DFT results

orthorhombic NbTaSiGe (No. 25) (under an applied pressure of 10 GPa) was studied in DFT-PBEsol, where its density of states within about 0.2 eV of the Fermi energy equals 0.355 states/eV per atom.

Within DFT-PBEsol, δ-WN ([1$\bar{1}$00] axis strained uniaxially by +1.6%) is found to have a density of states within about 0.2 eV of the Fermi energy of 0.518 states/eV per atom and a mean magnitude of the group velocity on the Fermi surface of 6.966 10⁵ m/s.

Within DFT-PBEsol, Ti3VSi2Ge2 (Pmmm) (remark: doubtful: the average over energy may be far from the value at the Fermi level itself, and can even change the other way) is found to have a density of states within about 0.2 eV of the Fermi energy of 0.675 states/eV per atom.

hexagonal zirconium ruthenium silicide (ZrRuSi) (No. 189) was studied in DFT-PBE, where its density of states within about 0.2 eV of the Fermi energy equals 0.461 states/eV per atom.

Within r2SCAN+rVV10, trigonal ReSnS$_2$Se$_2$ (No. 156) is found to have a density of states within about 0.2 eV of the Fermi energy of 0.425 states/eV per atom.

orthorhombic KTiOSe (No. 25) was studied in DFT (LDA), where its density of states within about 0.2 eV of the Fermi energy equals 0.599 states/eV per atom, its mean magnitude of the group velocity on the Fermi surface equals 2.082 10⁵ m/s, its spin polarisation of the electronic states near the Fermi level equals 88.64 % and its maximum site-projected spin moment equals 0.913 μB.

Within WC, Ag3Cu3Sn2 (Pm) (+4.5% shear strain between [010] and [100]) is found to have a density of states within about 0.2 eV of the Fermi energy of 0.289 states/eV per atom.

Within DFT-PBEsol, monoclinic platinum palladium nickel silicide (PtPdNi$_2$Si$_4$) (No. 6) (under uniaxial strain of +2.25% in the [010] direction, other dimensions fixed) is found to have a density of states within about 0.2 eV of the Fermi energy of 0.242 states/eV per atom, a strain energy E$_s$ of 4.470 meV atom⁻¹ and a uniaxial stress (tension positive) of 5.174 GPa.

Within DFT-PBE, AsSe (Fm-3m) (on the lattice of AsTe) (remark: doubtful) is found to have a density of states within about 0.2 eV of the Fermi energy of 0.790 states/eV per atom and a mean magnitude of the group velocity on the Fermi surface of 10.96 10⁵ m/s.

tetragonal hafnium titanium nitride (HfTiN$_2$) (No. 123) (biaxially strained by +1% in the (100) plane) was studied in DFT (r2SCAN), where its density of states within about 0.2 eV of the Fermi energy equals 0.399 states/eV per atom and its mean magnitude of the group velocity on the Fermi surface equals 7.547 10⁵ m/s.

cubic tin carbide (Sn$_5$C$_3$) (No. 215) was studied in DFT-PBEsol, where its density of states within about 0.2 eV of the Fermi energy equals 0.237 states/eV per atom, its VRH shear modulus G equals 37.01 GPa, its VRH Young's modulus equals 97.78 GPa, its elastic constant C$_{11}$ equals 130.3 GPa, its elastic constant C$_{12}$ equals 71.35 GPa and its elastic constant C$_{44}$ equals 43.11 GPa.

orthorhombic molybdenum antimonide (MoSb$_2$) (No. 58) (lattice fixed to that of CrSb$_2$) was studied in LDA (VWN), where its density of states within about 0.2 eV of the Fermi energy equals 0.787 states/eV per atom.